DFT results

We ran r²SCAN+rVV10 on triclinic C22H30N4O6 (space group P-1) and found that its ∂E_g/∂p is -133 meV/GPa, its calculated band-gap deformation potential dE_g/d ln V is 1.60 eV, its calculated V(∂E_g^dir/∂V) is 1.06 eV and its inverse volume compressibility is 12.0 GPa.
We ran r2SCAN on Sr2GaTiS5 (space group Cmc21) and found that its ∂E_g/∂p is -18.0 meV/GPa, its calculated band-gap deformation potential dE_g/d ln V is 0.94 eV, its calculated V(∂E_g^dir/∂V) is 0.93 eV, its volume dependence of the magnetic moment, ∂ln m/∂ln V is 0.18 and its inverse volume compressibility is 52.1 GPa.
When orthorhombic SrLa3MgAlO8 (space group Amm2) is calculated with r2SCAN, the ∂E_g/∂p is -8.3 meV/GPa, the calculated band-gap deformation potential dE_g/d ln V is 1.28 eV, the calculated V(∂E_g^dir/∂V) is 0.59 eV and the inverse volume compressibility is 153 GPa.
We ran r²SCAN+rVV10 on triclinic HoTe2O5Cl (space group P-1) (remark: 4f levels left out) and found that its ∂E_g/∂p is -47.3 meV/GPa, its calculated band-gap deformation potential dE_g/d ln V is 1.56 eV, its calculated V(∂E_g^dir/∂V) is 1.56 eV and its inverse volume compressibility is 32.9 GPa.
When Ba3Ag2S4 (space group C2/m) is calculated with r²SCAN+rVV10, the ∂E_g/∂p is 54.7 meV/GPa, the calculated band-gap deformation potential dE_g/d ln V is -2.79 eV, the calculated V(∂E_g^dir/∂V) is -2.73 eV and the inverse volume compressibility is 50.9 GPa.
We ran r²SCAN+U on monoclinic Ba2MnCrO6 (space group C2/m) and found that its ∂E_g/∂p is -7.6 meV/GPa, its calculated band-gap deformation potential dE_g/d ln V is 0.66 eV, its calculated V(∂E_g^dir/∂V) is 1.21 eV, its volume dependence of the magnetic moment, ∂ln m/∂ln V is 0.32 and its inverse volume compressibility is 86.7 GPa.
When triclinic La4Co3RuO12 (space group P-1) is calculated with r²SCAN+U, the ∂E_g/∂p is -22.7 meV/GPa, the calculated band-gap deformation potential dE_g/d ln V is 3.46 eV, the calculated V(∂E_g^dir/∂V) is 2.80 eV, the volume dependence of the magnetic moment, ∂ln m/∂ln V is 0.40 and the inverse volume compressibility is 152 GPa.
We ran r²SCAN+rVV10 on K3Nd(C2O4)3·3H2O (space group P-1) (remark: 4f levels left out) and found that its ∂E_g/∂p is -28.8 meV/GPa, its calculated band-gap deformation potential dE_g/d ln V is 0.84 eV, its calculated V(∂E_g^dir/∂V) is 1.30 eV and its inverse volume compressibility is 29.1 GPa.
When monoclinic BiMo2O7(O3) (space group P2_1/m) is calculated with r²SCAN+rVV10, the ∂E_g/∂p is -5.9 meV/GPa, the calculated band-gap deformation potential dE_g/d ln V is 0.23 eV, the volume dependence of the magnetic moment, ∂ln m/∂ln V is -0.01 and the inverse volume compressibility is 38.6 GPa.
We ran r2SCAN on hexagonal Bi(BF4)3 (space group P6_3/m) and found that its ∂E_g/∂p is 152 meV/GPa, its calculated band-gap deformation potential dE_g/d ln V is -3.64 eV, its calculated V(∂E_g^dir/∂V) is -4.09 eV and its inverse volume compressibility is 24.0 GPa.
We ran r²SCAN+rVV10 on orthorhombic YZnInSe3 (space group Cmcm) and found that its ∂E_g/∂p is -101 meV/GPa, its calculated band-gap deformation potential dE_g/d ln V is 3.04 eV, its calculated V(∂E_g^dir/∂V) is 2.75 eV and its inverse volume compressibility is 30.1 GPa.
When triclinic C14H10N4 (space group P-1) is calculated with r²SCAN+rVV10, the ∂E_g/∂p is -84.1 meV/GPa, the calculated band-gap deformation potential dE_g/d ln V is 1.18 eV, the calculated V(∂E_g^dir/∂V) is 0.84 eV and the inverse volume compressibility is 14.0 GPa.
We ran r²SCAN+U on triclinic MnFeTi2O6 (space group P1) and found that its ∂E_g/∂p is -16.8 meV/GPa, its calculated band-gap deformation potential dE_g/d ln V is 2.95 eV, its calculated V(∂E_g^dir/∂V) is 2.84 eV, its volume dependence of the magnetic moment, ∂ln m/∂ln V is 0.10 and its inverse volume compressibility is 176 GPa.
We ran r2SCAN on rhombohedral magnesium orthotellurate (space group R-3) and found that its ∂E_g/∂p is 53.7 meV/GPa, its calculated band-gap deformation potential dE_g/d ln V is -7.35 eV, its calculated V(∂E_g^dir/∂V) is -7.76 eV and its inverse volume compressibility is 137 GPa.
When tetragonal copper iron tin selenide (space group I-42m) is calculated with r2SCAN, the ∂E_g/∂p is 9.3 meV/GPa, the calculated band-gap deformation potential dE_g/d ln V is -0.59 eV, the calculated V(∂E_g^dir/∂V) is -1.36 eV, the volume dependence of the magnetic moment, ∂ln m/∂ln V is 0.19 and the inverse volume compressibility is 64.1 GPa.
We ran r2SCAN on hexagonal Ba3LuB9O18 (space group P6_3/m) and found that its ∂E_g/∂p is 97.4 meV/GPa, its calculated band-gap deformation potential dE_g/d ln V is -4.94 eV, its calculated V(∂E_g^dir/∂V) is -5.11 eV and its inverse volume compressibility is 50.7 GPa.